First-principles data

formula  space group  case  method  remark  result
Li2SnF6  P-31m  -  RPA@r2SCAN  doubtful: it includes the strain energy of another functional's geometry  formation energy -2.93 eV/atom
Nb5Ni2  I4/mmm  using the Nb5Pd2 cell parameters  hybrid DFT (HSE06)  -  density of states within about 0.2 eV of the Fermi level 0.869 states/eV per atom
PdAs2F12  P-1  -  r2SCAN+rVV10  -  formation energy -2.08 eV/atom
IrN2  P21/c  uniaxial strain ε = -1% along [010]  PET-OMat-S (machine-learned potential)  -  volume 9.3 Å³/atom
2H-S2V  -  -  HSE06+D3(BJ)  -  net magnetic moment 0.33 μB/atom
AgAu7CuSn3  Imm2  uniaxial strain ε = -2.4% along [010]  MACE-MPA-0 (machine-learned potential)  -  energy relative to the unstrained cell 0.898 meV/atom; uniaxial stress, positive in tension -0.605 GPa
Hf3NbC2Si2  P3m1  +3% uniaxial strain along [1-100]  DFT (r2SCAN)  -  mean transverse strain -0.889 %
TiMoGe2Si2  F222  -  vdW-DF3-opt2  -  density of states within about 0.2 eV of the Fermi level 0.417 states/eV per atom